r²SCAN+rVV10 predicts that a zero-bias MIM junction of FE Hf0.5Zr0.5O2(111) (Pca2_1) with Ru(0001) on both sides (6 cation planes thick, ordered alloy, hcp Ru strained to fit the film, abrupt single-domain model, polarization counted from cubic fluorite, polarized from bottom to top, with one added H atom just under cation plane 2 from the bottom (by its place in the cubic fluorite), one per 45 Å², neutral cell) (remark: not checked against measurements) has a formation energy of the added H (relative to H2 at 0 K, uncorrected) of 0.54 eV, an electrons transferred from defect to bottom-electrode atoms (Bader) of 0.23, a number of electrons accepted from the defect by the atoms of the top electrode itself, from Bader charge analysis of 0.06 and a Bader charge of the added H of 0.61 e.